DFT results

cluster of 2 Rh atoms on α-cristobalite SiO2(101) terminated by 2.4 OSi(CH3)3 and 2.4 OH groups per square nanometer, lowest-energy isomer identified, without surface reaction by r2SCAN+rVV10 (remark: this method missed its lab check; may include a change of the surface itself; an atom lies within the surface; rests on an intact structure that is metastable against reacting with the surface; the flat form isn't level) -> energy per atom relative to the bulk metal 3.59 eV, binding energy per atom against free atoms (positive if bound) 2.20 eV
the reaction MoOI4* → MoOI3* + I* on Si-terminated hexagonal MoSi2(10-11) by optB88-vdW//rev-vdW-DF2 (remark: this method puts whole depositions too far uphill; the surface itself rearranges) -> reaction energy (each species adsorbed separately) -1.18 eV
amorphous InGaZnO_x (In/Ga/Zn molar ratio 3/1/1), O atom (neighbours Zn at 1.96 Å (which has 4 O), Zn at 2.01 Å (4 O), Zn at 2.03 Å (4 O), Zn at 2.05 Å (4 O)), quenched, defect-free, sample ID 4, 1 eV broadening applied, energy calibrant: measured ZnO peak by LAK with a full core hole on r2SCAN geometries (remark: such values missed their lab check; a learned potential made the glass) -> onset of the O K-edge absorption (where the cross-section reaches 0.25 Mb) 532.23 eV, centroid of the O K-edge absorption (over 528 to 548 eV) 538.23 eV, peak energy of the O K-edge absorption (1st of 2 peaks) 534.4 eV, peak energy of the O K-edge absorption (2nd of 2 peaks) 545.0 eV
free-standing β-Ga2O3 (001) slab (C2/m phase) with 6 cation layers, 2×1 slab supercell, top and bottom each binding 4 H2O per 37 Å² cell, (hkl) in the 12.2 × 3.0 × 5.8 Å setting by r2SCAN+rVV10 (remark: not checked against measurements) -> effective coordination number in cation layer 1 (counted from the surface, mean of both faces) 4.9, effective coordination number in cation layer 2 (counted from the surface, mean of both faces) 4.9, effective coordination number in cation layer 3 (counted from the surface, mean of both faces) 4.9
the reactant complex of the gas-phase addition MoOCl3 + BH3 → MoH(BH2O)Cl3, doublet by PBE0-D3(BJ)//ωB97X-D3(BJ) (remark: not checked against measurements) -> enthalpy at 298 K relative to the separated reactants -112.5 kJ/mol
WOCl4(ads) on clean Co(0001), non-dissociative adsorption, θ = 1.19 nm⁻² by r2SCAN+rVV10 (remark: this method missed its lab check; partly dissociated, with a bond stretched by over 18%; at best metastable, as a reacted form is lower in r2SCAN+rVV10) -> adsorption energy (negative if bound) -3.34 eV
amorphous InGaZnO4 (cooled at 3 K/ps), O atom (bonded to 2 In and 2 Zn; 2.98 Å from the defect) at an O vacancy holding two H (charge 0; as two H on metals; the missing O was bonded to 2 In, 1 Ga and 1 Zn; nearest metals Ga at 1.7 Å, Zn at 2.0 Å, In at 2.2 Å, In at 2.6 Å and Zn at 3.3 Å) by LAK on r2SCAN geometries (remark: such values missed their lab check; a learned potential made the glass) -> quadrupole coupling C_Q of ¹⁷O -1.71 MHz
zero-bias junction of w-AlN(0001) with Co-terminated CoAl(001) on both sides, idealized single-domain stack with sharp interfaces, film of 8 cation planes, its in-plane lattice imposed on CoAl (CsCl prototype) by r2SCAN+rVV10 (remark: not checked against measurements) -> lower principal strain of the electrode to fit the film (positive if tensile) -4.7 %, higher principal strain of the electrode to fit the film (positive if tensile) -3.7 %
gaseous Mo(C4H6)(CO)2, name: (butadiene)dicarbonylmolybdenum by ωB97M-V without VV10//ωB97X-D3(BJ) -> dipole moment 3.44 D
S diffusion along the Σ9 (221)[1-10] symmetric tilt grain boundary in fcc Ag by GGA-PBEsol (remark: the same calculation in r2SCAN missed its lab check) -> segregation energy from its most stable site in bulk Ag (negative if bound) -0.44 eV
gas-phase ion-pair formation e⁻ + WCp(CO)2(NO) → WCp(CO)2⁺ + NO⁻ + e⁻ by PBE0-D3(BJ)//ωB97X-D3(BJ) (remark: not checked against measurements; a ground state's spin is unsure) -> thermochemical threshold energy at 0 K 10.86 eV
gas-phase reaction SnH3(OH) → SnH2(OH) + H by PBE0-D3(BJ) -> Sn-H distance to the leaving ligand in the reactant 1.711 Å, total Wiberg-Mayer bond order to the leaving ligand 0.91, relaxed force constant of the bond that breaks 218 N/m, Bader charge on the leaving ligand in the reactant -0.35 e, electronic dissociation energy to unrelaxed fragments 314 kJ/mol
splitting of chemisorbed SiClF2 into adsorbed SiF2 and a chlorine adatom on Si-terminated NiSi2(111) by rev-vdW-DF2 -> Si-Cl distance in the transition state (breaking bond) 2.32 Å, magnitude of the transition state's imaginary frequency (rigid slab) 66 cm-1, net Bader charge on the adsorbate in the transition state -0.27 e, zero-point correction to the forward barrier -0.02 eV
the aqueous oxidation of the Ge-Si bond of GeH(GeH3)2-SiH3 (a cluster model of SiGe) by H2O2, 3 further explicit waters, etchant at 1 mol/L, an alternative to the lowest path found, one-step oxidation by LC-ωPBE-D3(BJ)/SMD//B3LYP-D4 (remark: this method missed its lab check; ωB97M-V's barriers for Ge and SiGe are far above those from measured etch rates) -> Gibbs energy barrier at 25 °C (largest rise from the reactants or any minimum reached first) 151.7 kJ/mol
a-Si3N4 with 4.3 NH2/nm² and 4.3 NH/nm², reaction N-H* + Hf(NO3)4 → N-Hf(NO3)3* + HNO3 at a full inhibitor layer of acetylacetone (enol) (bound by Hacac + NH2* → C5H7O2* + NH3; 3.4 per nm²), less one molecule per cell,, supercell area 1.16 nm², p_gas = 10 Pa by transition-state theory on ωB97M-V//r2SCAN+rVV10 (remark: not checked against measurements; from a constrained structure, not a true saddle; its edge-sharing tetrahedra may be unusually reactive; one patch of a glass that a learned potential made; the slab has a lower form; the true top may be higher; with estimated vibrations) -> Arrhenius activation energy of the reaction from the adsorbed state (250 °C) 2.67 eV, log10 of the rate constant of the reaction from the adsorbed state in s⁻¹ (250 °C) -12.7, log10 of the reaction probability per collision (250 °C) -17.9
HCl attack on an InCl2(H2O)-AsH2 cluster representing InAs with In–As bond rupture in aqueous medium, 3 extra explicit H2O, [preassociated etchant] = 1 M, via initial coordination of the entering group to the metal by LC-ωPBE-D3(BJ)/SMD//B3LYP-D4 (remark: this method missed its lab check; in ωB97M-V/SMD it lies below a neighboring minimum, so is no barrier from that side; the vibrations don't confirm a saddle; includes the metal's uptake of water; the metal may hold too few waters) -> Gibbs energy of the third transition state relative to the separated reactants (In-As breaks, 25 °C) -9.4 kJ/mol
gas-phase dissociative ionization e⁻ + Mo(CO)2(PMe3) → Mo(CO)(PMe3)⁺ + CO + 2 e⁻ by ωB97M-V//ωB97X-D3(BJ) (remark: not checked against measurements; far from the other functionals) -> thermochemical threshold energy at 0 K 7.66 eV
bare (110) face of tungsten, full inhibitor layer of acetylacetone (enol) (bound by Hacac → C5H7O2* + ½ H2), inhibitor coverage 2.7 nm⁻² (molecules), 1.48 nm² cell by r2SCAN+rVV10 (remark: this form may be reached only by further steps) -> work function 3.41 eV
parallel BN bilayer along the Ab Bc → Ab Ca sliding path, vertical pressure Pz = 4 GPa, site labels in bottom-up order, uppercase anions by r2SCAN+rVV10 (remark: not checked against measurements) -> 2D elastic constant C11 of one layer 304.7 N/m, 2D elastic constant C12 of one layer 64.7 N/m
the aqueous equilibrium [Sb(OH)3] + H4SiO4 ⇌ [Sb(H3SiO4)(OH)2(H2O)], ligand, in any protonation state: silicate by PBE0-D3(BJ)/SMD//B3LYP-D4 with 12 explicit outer waters (remark: not checked against measurements, and ωB97M-V/SMD's mean absolute error on binding constants is 1.8 log units) -> log10 of the equilibrium constant at 25 °C -2.1
polar o-ZrO2 with 6.25% of the cations replaced by Y and 1.56% of the O sites left vacant as compensation, (111) film biaxially strained by -2%, one Zr30Y2O63 SQS, P reversal in 32 f.u., lowest path found, path unconstrained by HSE06 on r2SCAN+rVV10 geometries -> calculated band gap (at the transition state) 5.2 eV
H-covered Si(110), reaction Ge2H6(g) + H* → GeH3* + GeH4(g) (exchange with a surface group; the molecule's Ge atom gives one of its own H atoms to the leaving group, and takes the surface's) at a surface Si atom, slab model with a 1.25 nm² lateral cell by transition-state theory on HSE06-D3(BJ)//r2SCAN+rVV10 (remark: not checked against measurements; a lower path may exist) -> log10 of the rate constant of crossing the barrier in s⁻¹ (from the adsorbed state, 800 °C) 6.2, log10 of the rate constant of crossing the barrier in s⁻¹ (from the adsorbed state, 1000 °C) 7.3
bare (0001) face of ruthenium, reaction HfCp(NMe2)3 → Hf(C5H5)(NMe2)2* + NMe2* (HfCp(NMe2)3 = (cyclopentadienyl)tris(dimethylamido)hafnium) at a full inhibitor layer of butylamine (bound by BuNH2 → C4H10N* + ½ H2; 2.5 per nm²), 1.57 nm² of surface per supercell by rev-vdW-DF2//r2SCAN+rVV10 (remark: not checked against measurements; an unconfirmed saddle; the inhibitors move aside, over an unknown barrier) -> transition-state energy (relative to the separated reactants) 1.71 eV, activation barrier (from the adsorbed state) 2.44 eV, shift of the transition-state energy by the inhibitor (inhibited less uninhibited surface, each at its best site) 3.48 eV
amorphous InGaZnO_x (In/Ga/Zn molar ratio 1/1/4), Ga atom (bonded to 4 O; 3.89 Å from the defect) at interstitial H (charge -1; as a hydroxyl; nearest metals Zn at 2.2 Å, Zn at 2.3 Å, In at 2.5 Å, Zn at 2.7 Å and Zn at 2.9 Å) by r2SCAN meta-GGA (remark: not checked against measurements; a learned potential made the glass; metals trap two of the electrons, and in HSE06 such forms are almost never as stable as charge +1; includes a lasting rearrangement of the glass; without the cell's charged background, about 0.2 eV higher per unit of positive charge; with the core hole its sign may differ) -> initial-state Ga 1s binding-energy shift (relative to its element's mean in the defect-free film) 0.11 eV, initial-state Ga 1s binding-energy shift (relative to the same atom without the defect) -0.02 eV